Computed values

## Sb-doped InAs (F-43m, 2.8×10²⁰ cm⁻³, 1.56% of As sites substituted), periodically repeated neutral impurities, r2SCAN+rVV10 lattice of the pure host
r2SCAN meta-GGA results
remark: not checked against measurements
mean linear lattice strain if the cell were freed: 0.113 %
linear lattice strain per dopant density: 4.08 Å³
calculated change in the band gap from the dopants' lattice strain alone: -0.019 eV

## BAs:Ge (F-43m, [Ge] = 1.1×10²¹ cm⁻³, 3.12% of the As sublattice), periodic arrangement of neutral dopant atoms, cell size and shape as in the undoped r2SCAN bulk
r2SCAN meta-GGA results
remark: not checked against measurements
mean linear lattice strain if the cell were freed: -0.001 %
linear lattice strain per dopant density: -0.01 Å³
calculated change in the band gap from the dopants' lattice strain alone: 0.000 eV

## P-doped InAs (F-43m, 5.6×10²⁰ cm⁻³, 3.12% of As sites substituted), periodically repeated neutral impurities, r2SCAN+rVV10 lattice of the pure host
r2SCAN meta-GGA results
remark: not checked against measurements
mean linear lattice strain if the cell were freed: -0.105 %
linear lattice strain per dopant density: -1.89 Å³
calculated change in the band gap from the dopants' lattice strain alone: 0.017 eV

## Ge-doped AlP (F-43m, 7.6×10²⁰ cm⁻³, 3.12% of Al sites substituted), periodic arrangement of neutral dopant atoms, cell size and shape as in the undoped r2SCAN bulk
r2SCAN meta-GGA results
remark: not checked against measurements
mean linear lattice strain if the cell were freed: -0.022 %
linear lattice strain per dopant density: -0.29 Å³
calculated change in the band gap from the dopants' lattice strain alone: -0.001 eV

## InGaZnO4 (space group R3m) doped with 1.4×10²¹ cm⁻³ Mn on 11.1% of the Zn sites, periodically doped crystal with unmixed Ga and Zn layers, dopants neutral, r2SCAN cell kept as before doping
r2SCAN meta-GGA results
remark: not checked against measurements
mean linear lattice strain if the cell were freed: 0.124 %
lattice strain along c if the cell were freed: 0.130 %
lattice strain perpendicular to c if the cell were freed: 0.122 %
linear lattice strain per dopant density: 0.91 Å³
calculated change in the band gap from the dopants' lattice strain alone: -0.015 eV

## BP:C (F-43m, [C] = 1.3×10²¹ cm⁻³, 3.12% of the P sublattice), periodic arrangement of neutral dopant atoms, cell size and shape as in the undoped r2SCAN bulk
r2SCAN meta-GGA results
remark: not checked against measurements
mean linear lattice strain if the cell were freed: -0.501 %
linear lattice strain per dopant density: -3.74 Å³
calculated change in the band gap from the dopants' lattice strain alone: -0.021 eV

## GaP (F-43m) with Si on 6.25% of the P sites (1.5×10²¹ cm⁻³), periodic array of neutral dopants, at the undoped r2SCAN lattice
r2SCAN meta-GGA results
remark: not checked against measurements
mean linear lattice strain if the cell were freed: 0.172 %
linear lattice strain per dopant density: 1.11 Å³
calculated change in the band gap from the dopants' lattice strain alone: 0.009 eV

## 2H-WSe2:O (P63/mmc, [O] = 3.2×10²⁰ cm⁻³, 1% of Se sites), bulk layered phase, periodic dopants (q = 0), cell fixed to the undoped r2SCAN+rVV10 lattice
r2SCAN+rVV10 results
remark: not checked against measurements
mean linear lattice strain if the cell were freed: -0.089 %
lattice strain along c if the cell were freed: 0.094 %
lattice strain perpendicular to c if the cell were freed: -0.180 %
linear lattice strain per dopant density: -2.75 Å³
calculated change in the band gap from the dopants' lattice strain alone: 0.006 eV

## 2H-WSe2:Mo (P63/mmc, [Mo] = 6.7×10²⁰ cm⁻³, 4.17% of W sites), bulk layered phase, periodic dopants (q = 0), cell fixed to the undoped r2SCAN+rVV10 lattice
r2SCAN+rVV10 results
remark: not checked against measurements
mean linear lattice strain if the cell were freed: 0.003 %
lattice strain along c if the cell were freed: -0.013 %
lattice strain perpendicular to c if the cell were freed: 0.010 %
linear lattice strain per dopant density: 0.04 Å³
calculated change in the band gap from the dopants' lattice strain alone: -0.001 eV

## MgZnO2 (Pmc21) with Zr on 3.12% of the Mg sites (6.6×10²⁰ cm⁻³), ordered alloy, periodic array of neutral dopants, at the undoped r2SCAN lattice
r2SCAN meta-GGA results
remark: not checked against measurements
mean linear lattice strain if the cell were freed: 0.375 %
lattice strain along a if the cell were freed: 0.500 %
lattice strain along b if the cell were freed: 0.396 %
lattice strain along c if the cell were freed: 0.229 %
linear lattice strain per dopant density: 5.66 Å³
calculated change in the band gap from the dopants' lattice strain alone: -0.031 eV

## Te-doped InSb (F-43m, 4.5×10²⁰ cm⁻³, 3.12% of Sb sites substituted), periodically repeated neutral impurities, r2SCAN+rVV10 lattice of the pure host
r2SCAN meta-GGA results
remark: not checked against measurements; rough, as the carriers share unlike valleys
mean linear lattice strain if the cell were freed: 0.216 %
linear lattice strain per dopant density: 4.78 Å³
calculated change in the band gap from the dopants' lattice strain alone: -0.039 eV

## I-doped CdTe (F-43m, 2.3×10²⁰ cm⁻³, 1.56% of Te sites substituted), periodically repeated neutral impurities, r2SCAN+rVV10 lattice of the pure host
r2SCAN meta-GGA results
remark: not checked against measurements
mean linear lattice strain if the cell were freed: 0.179 %
linear lattice strain per dopant density: 7.94 Å³
calculated change in the band gap from the dopants' lattice strain alone: -0.017 eV